{"compound": "C2H10N2OS3W", "space_group": "P2_1/c, no. 14", "method": "OFR2", "electron effective mass m* [m_e]": 2.84}
{"compound": "ordered In1.5Al0.5O3", "space_group": "Cmc2_1, no. 36", "system": "lattice fixed to that of Lu3AlO6", "method": "PBEsol", "remark": "doubtful: the gap is so narrow that the bands may be inverted", "electron effective mass m* [m_e]": 0.15}